{"formula": "KMgBi", "sg": "P4/nmm", "xc": "r²SCAN", "polycrystalline shear modulus in the Voigt-Reuss-Hill approximation [GPa]": 14.43, "polycrystalline Young's modulus (Hill) [GPa]": 35.59, "C11 [GPa]": 53.17, "C12 [GPa]": 6.69, "C13 [GPa]": 12.27}